First-principles data

Within r2SCAN, Ni_Si at the Si core of the basal-plane 90° Shockley partial dislocation in silicon carbide (space group P63mc) (4H polytype, Burgers vector 1/3⟨1-100⟩, line along ⟨11-20⟩, glide plane (0001), core structure: glide set, with the double-period reconstruction, one defect per 12.3 Å of line) (remark: not checked against measurements) is found to have a charge transition level ε(+1/0) at the dislocation core, relative to the bulk VBM of 0.65 eV, a charge transition level ε(0/-1) at the dislocation core, relative to the bulk VBM of 1.37 eV, a (+1/0) transition level above the bulk valence band maximum for the defect in bulk material of 0.33 eV, a (0/-1) transition level above the bulk valence band maximum for the defect in bulk material of 0.77 eV and a (-1/-2) transition level above the bulk valence band maximum for the defect in bulk material of 2.13 eV.
Within rev-vdW-DF2, the loss of one H atom from adsorbed CH3C(CH3)OH to the Mo(110) surface, leaving CH3C(CH2)OH* and H* is found to have a C-H bond length in the transition state (breaking bond) of 1.52 angstrom, a magnitude of the imaginary vibrational wavenumber at the saddle point, slab kept rigid of 905 cm⁻¹, a net QTAIM charge on the adsorbate in the transition state of -0.57 e and a zero-point energy correction to the forward activation energy of -0.14 eV.
Within transition-state theory with Eckart tunneling on PBE0-D3(BJ)//ωB97X-D3(BJ), the gas-phase reaction SiHCl3 + HCOOH → SiHCl2OCHO + HCl (remark: the same calculation in ωB97M-V missed its lab check on rates) is found to have a log₁₀[k_∞(100 °C)/(cm³ molec⁻¹ s⁻¹)] of -23.7, a log₁₀[k_∞(200 °C)/(cm³ molec⁻¹ s⁻¹)] of -21.9, a log₁₀[k_∞(300 °C)/(cm³ molec⁻¹ s⁻¹)] of -20.6 and a log₁₀[k_∞(400 °C)/(cm³ molec⁻¹ s⁻¹)] of -19.7.
A Ga atom (neighbours O at 1.82, 1.86, 1.89 and 2.00 Å; nearest metal Ga at 2.84 Å; 1.82 Å from the defect) at an O vacancy (charge +1; the missing O was bonded to 2 Ga and 1 Zn; nearest metals Ga at 1.7 Å, Ga at 1.8 Å, Zn at 2.0 Å, Ga at 2.7 Å and Zn at 3.4 Å) in a-In–Ga–Zn–O with cation ratio In:Ga:Zn = 1:3:2 was studied in r2SCAN (remark: not checked against measurements; a learned potential made the glass; this method's Ga and In couplings were 30 to 70% too small in two measured radicals; the isotropic part lacks core polarization; this form is never the stable one in HSE06), where its Ga-69 isotropic HFCC equals 73.7 MHz, its ⁶⁹Ga principal hyperfine coupling (smallest in magnitude) equals 61.9 MHz, its ⁶⁹Ga hyperfine coupling A_yy (intermediate-magnitude principal value) equals 64.5 MHz and its ⁶⁹Ga HFC tensor principal value of greatest magnitude equals 94.8 MHz.
The reaction AcOH → OAc* + H* (by O-H scission, opening one of the surface's Si-Si bonds; AcOH = acetic acid) on silicon (100) surface, 2×1 dimer reconstruction, with one hydrogen atom on each dimer atom (in-plane cell area 1.18 nm², pressure of the gas 10 Pa) was studied in transition-state theory on HSE06-D3(BJ)//r²SCAN+rVV10 (remark: r2SCAN+rVV10 missed its lab check on sticking probabilities; with estimated vibrations), where its log10 k_fwd (k_fwd in s⁻¹, adsorbed reactant) at 250 °C equals -2.1.
Within one-shot HSE06 on r²SCAN+rVV10 orbitals and geometries, a free-standing (210) film of 2 cation layers cut from brookite (Pbca) TiO2 (indexed on a 9.2 × 5.4 × 5.1 Å cell, bare) (remark: not checked against measurements) is found to have an E_surf (mean of both faces) of 0.65 J m⁻².
Within PBEsol (partly with r²SCAN force constants) + T-matrix and Boltzmann transport, Ce on the Al site in 2H-aluminum nitride (charge state +1, free-carrier scattering neglected, defect concentration 1 × 10²⁰ cm⁻³, directionally averaged) (remark: the same calculation in r2SCAN missed its lab check on dopants that give free carriers; the defect's scattering is probably a little low) is found to have a κ_lat(200 K) of 123 W/mK, a κ_lat(400 K) of 84.2 W/mK and a κ_lat(600 K) of 63.3 W/mK.
The etch reaction Ru(s) + Hacac(g) → Ru(acac)(g) + 0.5 H2(g) of bulk Ru crystal (space group P63/mmc) was studied in RPBE//r²SCAN+rVV10 (remark: only r2SCAN+rVV10 has a lab check's verdict; another spin state is close in energy), where its net reaction energy per atom removed equals 4.56 eV.
Within transition-state theory on RPBE//r²SCAN+rVV10, the etch step (*Ge)2SiF2 + HF(g) → (*Ge)SiF3 + *GeH (HF breaking the Si-Ge back bond; once the site has reacted with 1 HF) on Si0.5Ge0.5(100)-(2×1), with one H on each dimer atom (at a site where one Si atom starts bonded to F at 1.60, F at 1.60, Ge at 2.37, Ge at 2.37 Å, 1.22 nm² cell) (remark: r2SCAN+rVV10 missed its lab check on barriers; a lower path may exist; one random arrangement of the alloy) is found to have a lg(r/s⁻¹) per free surface site at 25 °C, starting from the gas at a pressure of 1 Torr of -20.5, a lg(r/s⁻¹) per free surface site at 250 °C, starting from the gas at a pressure of 1 Torr of -10.5 and a lg(r/s⁻¹) per free surface site at 600 °C, starting from the gas at a pressure of 1 Torr of -5.0.
Within r²SCAN+rVV10//rev-vdW-DF2, cyclo[CCHCHCHCHCHCHCH] adsorbed on Al-terminated θ-CuAl2(001) (remark: the same calculation in rev-vdW-DF2 missed its lab check) is found to have a formation energy with CH4(g) and H2(g) as reference states of 10.18 eV.
The reaction O-H* + Hf(NEtMe)4 → O-Hf(NEtMe)3* + HNEtMe (Hf(NEtMe)4 = tetrakis(ethylmethylamido)hafnium) on model SiOCH: methylated a-SiO2, 2.8 Si-CH3 nm⁻², 1.4 OH nm⁻² (in-plane cell area 1.45 nm², pressure of the gas 10 Pa) was studied in transition-state theory on r²SCAN+rVV10 (remark: not checked against measurements; an upper limit; one patch of a glass that a learned potential made; the slab may have a lower form), where its Arrhenius activation energy for product desorption into the gas phase at 250 °C equals 0.92 eV, its log10(ν_des / s⁻¹) of the gaseous product at 250 °C equals 17.5 and its log10(k_des/s⁻¹) of the gaseous product at 250 °C equals 8.7.
Within DD-PBE0, a substitutional fluorine impurity (F_O) in low-density (5.53 g cm⁻³) amorphous InGaZnO4 (O site originally coordinated by Zn (1.96 Å) and two In (2.05 and 2.07 Å)) (remark: a learned potential made the glass; not checked against measurements; one site in one model; the ion has left its site, so it's more like an interstitial near a neutral vacancy) is found to have a trap depth E_c − E_t (+/−) of 0.29 eV.
Within a collision-limit estimate on PBE0-D3(BJ), the gas-phase reaction VPh4 → VPh3 + Ph (remark: not checked against measurements) is found to have an upper limit of log10 k∞ (k∞ in s⁻¹) at 200 °C of -8.3, an upper limit of log10 k∞ (k∞ in s⁻¹) at 300 °C of -3.4 and an upper limit of log10 k∞ (k∞ in s⁻¹) at 400 °C of 0.1.
Within scalar-relativistic Hartree-Fock, an isolated P⁰–Sc⁰ atom pair (pair energy minus the sum of the isolated-atom energies, lowest state found) (remark: not checked against measurements) is found to have a V(r = 1 Å) of 80.52 eV, a V(r = 1.1 Å) of 52.09 eV, a V(r = 1.2 Å) of 34.69 eV, a V(r = 1.3 Å) of 23.15 eV, a V(r = 1.4 Å) of 15.61 eV and a V(r = 1.5 Å) of 10.57 eV.
A Cl atom (bonded to P of the surface) of reacted Cl2 (split into Cl (on In) and Cl (on P)) on bare InP(110) (coverage 0.68 per nm²) was studied in PBEsol ΔSCF on r²SCAN+rVV10 geometries (remark: not checked against measurements; other products may be lower), where its Cl 2p3/2 core-level shift (CLS) from Cl bonded to Cl in the free Cl2 molecule equals -3.69 eV.
Within PBE0-D3(BJ) on r²SCAN+rVV10 geometries, the reaction Si-O + HF → Si-F + H-O of one molecule with one Si-O bond in a-SiO_x with x = 1.5 (simulation cell: Si44O66) (one Si–O–Si linkage of 136° picked for low TS energy, reacting bond 1.65 Å, with 3 O and 1 Si on the attacked Si and 2 Si on the leaving O) (remark: the glass is a bond-switching model; the highest of 2 saddles) is found to have a theoretical E_LUMO − E_HOMO at Γ for the TS cell of 4.53 eV.